At the PBE level, Sn (space group I4/mmm) shows a min. optical phonon freq. at Γ (imag. as negative) of 37.81 cm⁻¹.

At the EAM (force field) level, A15 Zr3Au (space group Pm-3n) shows a min. optical phonon freq. at Γ (imag. as negative) of 42.13 cm⁻¹.

According to GFN1-xTB (tight binding), B1 N1 (space group P6̄m2) (+3% biaxial (0001) strain at constant perpendicular cell length) has a min. optical phonon freq. at Γ (imag. as negative) of 12.74 cm⁻¹.

According to EAM (force field), Ag3 Au2 Cu3 (space group P4mm) has a min. optical phonon freq. at Γ (imag. as negative) of 74.68 cm⁻¹.

At the SevenNet-l3i5 (machine-learned potential) level, Al1 C1 Ti3 (space group Pm3̄m) shows a min. optical phonon freq. at Γ (imag. as negative) of 179.2 cm⁻¹.

At the rVV10 level, Pt1 S4 Zr1 (space group C2/m) (uniaxial [001] strain of +1.6%) shows a min. optical phonon freq. at Γ (imag. as negative) of -109.7 cm⁻¹.

According to PET-OMAD-S (machine-learned potential), C3 Ge1 Sn1 Ta3 (space group R3m) has a min. optical phonon freq. at Γ (imag. as negative) of 41.04 cm⁻¹.

According to LDA, rhombohedral Ni3Se2 (space group R32) (-1.5% biaxial strain in the (0001) plane, other dimensions held) has a min. optical phonon freq. at Γ (imag. as negative) of 163.8 cm⁻¹.

According to PET-MAD-S 1.6 (machine-learned potential), ordered Mo₃Al₀.₅Ga₀.₅ (space group Pm3̄) has a min. optical phonon freq. at Γ (imag. as negative) of 141.0 cm⁻¹.

At the PET-MAD-S 1.6 (machine-learned potential) level, B2 AuCd (space group Pm3̄m) ((001) plane strained biaxially by +0.8%) shows a min. optical phonon freq. at Γ (imag. as negative) of 109.7 cm⁻¹.

According to PET-MAD-S 1.6 (machine-learned potential), Br2 Cs1 Tl1 (space group P3̄m1) has a min. optical phonon freq. at Γ (imag. as negative) of 27.59 cm⁻¹.

At the PBEsol level, Ge1 Hf2 S2 Si1 (space group P4̄m2) shows a min. optical phonon freq. at Γ (imag. as negative) of 97.79 cm⁻¹.

According to PBEsol, Ga1 N1 O4 (space group I4̄) has a min. optical phonon freq. at Γ (imag. as negative) of 159.6 cm⁻¹ and an average electronic part of the relative permittivity of 3.130.

At the GFN1-xTB (tight binding) level, rocksalt TiN ((001) plane strained biaxially by +1.5%) shows a min. optical phonon freq. at Γ (imag. as negative) of 251.6 cm⁻¹.

According to PBEsol, As1 In4 P2 Sb1 (space group Cm) has a min. optical phonon freq. at Γ (imag. as negative) of 35.79 cm⁻¹.

According to LDA, rutile SnO2 (space group P42/mnm) (+2% biaxial strain in the (001) plane) (remark: doubtful) has a min. optical phonon freq. at Γ (imag. as negative) of 121.4 cm⁻¹.

According to PBE, Al1 O4 Ta1 (space group I4̄m2) ((001) plane strained biaxially by -3%) has a min. optical phonon freq. at Γ (imag. as negative) of 164.6 cm⁻¹, an average electronic part of the relative permittivity of 4.415, a directionally averaged long-wavelength refractive index of 2.101 and a signed birefringence (n_ε − n_ω) of 0.031.

According to SevenNet-l3i5 (machine-learned potential), CuSnO3 (space group R32) has a min. optical phonon freq. at Γ (imag. as negative) of 70.00 cm⁻¹.

According to MACE-MPA-0 (machine-learned potential), HfTiV2O8 (space group C222) has a min. optical phonon freq. at Γ (imag. as negative) of -312.2 cm⁻¹.

At the PBE level, Ge1 N2 Zn1 (space group R3̄m) shows a min. optical phonon freq. at Γ (imag. as negative) of 116.8 cm⁻¹.

At the PET-MAD-S 1.6 (machine-learned potential) level, Ag6 Bi1 In1 (space group Pmm2) shows a min. optical phonon freq. at Γ (imag. as negative) of 50.45 cm⁻¹.

According to MACE-MPA-0 (machine-learned potential), Au1 Ni3 (space group Imm2) has a min. optical phonon freq. at Γ (imag. as negative) of 80.71 cm⁻¹.

At the PBE level, ordered Hf₀.₅Zr₀.₅ (space group R3̄m) shows a min. optical phonon freq. at Γ (imag. as negative) of 64.09 cm⁻¹.

At the SevenNet-l3i5 (machine-learned potential) level, Hf1 O4 Si1 (space group C2) shows a min. optical phonon freq. at Γ (imag. as negative) of 16.39 cm⁻¹.

According to PBEsol, cotunnite (PbCl₂) (space group Pnma) (uniaxial [100] strain of -1.6%) has a min. optical phonon freq. at Γ (imag. as negative) of 23.94 cm⁻¹, an average electronic part of the relative permittivity of 5.231 and a directionally averaged long-wavelength refractive index of 2.287. Experiment gives unstrained PbCl2 (Pnma) an electronic permittivity of 4.5 (square of refractive index). Experiment gives unstrained PbCl2 (cotunnite, Pnma) a refractive index of 2.2 (at 589 nm).

At the SevenNet-l3i5 (machine-learned potential) level, MgHgSe2 (space group P3m1) shows a min. optical phonon freq. at Γ (imag. as negative) of 38.58 cm⁻¹.

According to rVV10, HfSSe (space group P3m1) has a min. optical phonon freq. at Γ (imag. as negative) of 97.53 cm⁻¹.

At the PET-OMat-S (machine-learned potential) level, N5 Nb4 Zr1 (space group R3̄m) shows a min. optical phonon freq. at Γ (imag. as negative) of 86.45 cm⁻¹.

At the rev-vdW-DF2 level, fluorite CdF₂ (at the lattice parameters of CaF₂) shows a min. optical phonon freq. at Γ (imag. as negative) of 186.5 cm⁻¹.

According to PBEsol, Bi1 Ca1 F1 Mg1 (space group P4/nmm) has a min. optical phonon freq. at Γ (imag. as negative) of 65.12 cm⁻¹.

According to r²SCAN, Gd1 K1 O2 (space group R3̄m) has a min. optical phonon freq. at Γ (imag. as negative) of 99.74 cm⁻¹.

At the PBE level, marcasite-type RuAs₂ (space group Pnnm) shows a min. optical phonon freq. at Γ (imag. as negative) of 125.6 cm⁻¹.